{"compound": "Ti3Ni3B", "space_group": "Fd-3m", "method": "DFT (PBE)", "calculated Eg sampled on the k-grid (possibly larger than the full-zone gap, set to 0 when less than 0.1 eV) [eV]": 0.00}
{"compound": "Si2GeSn", "space_group": "Pm", "system": "+3% biaxial strain in the (010) plane", "method": "GFN1-xTB (tight binding)", "strain energy per atom [meV per atom]": 14.07, "mean in-plane stress (negative in compression) [GPa]": 3.072}
{"compound": "Sn3SiGe4", "space_group": "P-43m", "method": "DFT (PBEsol)", "density of states N(E) averaged over approximately EF ± 0.2 eV [states/eV per atom]": 0.029}
{"compound": "zinc-blende GaP", "space_group": "F-43m", "method": "PBE0", "calculated bandgap energy [eV]": 3.0, "expt.": "band gap = 2.25 eV (zincblende, 300 K)"}